We ran DFT (r2SCAN) on the (112̄) face of W₃MnCo₄B₄ [Pm] and found that its E_surf is 3.08 J/m2. We ran r²SCAN+rVV10 on the (12-38) surface of CsRb2TlAt4 [R-3m] and found that its E_surf is 0.21 J/m2. When the (331) surface of Li6NI3 [Fm-3m] is calculated with DFT (r2SCAN) (remark: perhaps lowered by a distortion), the E_surf is 0.19 J/m2. When the (21-30) surface of Li5NiN2 [P6/mmm] is calculated with DFT (r2SCAN), the E_surf is 0.66 J/m2. We ran DFT (r2SCAN) on the (103) face of Fe₆CoRh₂ [I4/mmm] and found that its E_surf is 2.61 J/m2. We ran DFT (r2SCAN) on the (111) face of cubic ZrPt₃ and found that its E_surf is 1.84 J/m2. We ran DFT (r2SCAN) on the (202̄1) face of delta-MoN [P6₃mc] and found that its E_surf is 2.43 J/m2. We ran DFT (r2SCAN) on the (110) face of Sm₂CrNiSi₄ [Pmmn] and found that its E_surf is 1.56 J/m2. We ran DFT (r2SCAN) on the (101̄) face of CsRbKAuPb₃Sn [Pc] (another cut) (remark: may be polar) and found that its E_surf is 0.22 J/m2. We ran DFT (r2SCAN) on the (213) face of CrH₂ [I4/mmm] and found that its E_surf is 0.90 J/m2. We ran DFT (r2SCAN) on the (110) surface of TaReC [P4/nmm] and found that its E_surf is 2.28 J/m2. When the (102̄) face of LiLa₂YHfTiO₉ [P1̄] is calculated with DFT (r2SCAN), the E_surf is 1.28 J/m2. We ran DFT (r2SCAN) on the (211) face of ThPt₃ [Pm3̄m] and found that its E_surf is 1.53 J/m2. When the (101̄1) face of LaGaAl [P6̄m2] is calculated with DFT (r2SCAN), the E_surf is 1.03 J/m2. We ran DFT (r2SCAN) on the (001) face of Mn₅Co₂Al [P4/nmm] and found that its E_surf is 1.80 J/m2. When the (112) surface of V8WGe [I41/a] is calculated with DFT (r2SCAN), the E_surf is 2.75 J/m2. When the (101) face of NaPbSmO₄ [P4₁22] is calculated with DFT (r2SCAN), the E_surf is 0.86 J/m2. When the (21-30) surface of Fe3Bi [P63/mmc] is calculated with DFT (r2SCAN), the E_surf is 0.81 J/m2. When the (032) face of Hf₃Cr₃Si₃H₂ [Pmmn] is calculated with DFT (r2SCAN), the E_surf is 1.68 J/m2. We ran DFT (r2SCAN) on the (101̄2) face of Sc₂BiTe [P6₃/mmc] and found that its E_surf is 0.74 J/m2. We ran DFT (r2SCAN) on the (001) face of NaSrNbVO₆ [P2₁] and found that its E_surf is 0.93 J/m2. We ran DFT (r2SCAN) on the (130) face of Cs₂NiAs₂ [Cmcm] (no spin) (remark: may be polar) and found that its E_surf is 0.30 J/m2. We ran DFT (r2SCAN) on the (30-32) surface of MnCuP [P-62m] and found that its E_surf is 0.94 J/m2. When the (213̄1) face of V₁₂Cu₃Ga₄AlN₄ [R3] is calculated with DFT (r2SCAN), the E_surf is 2.65 J/m2.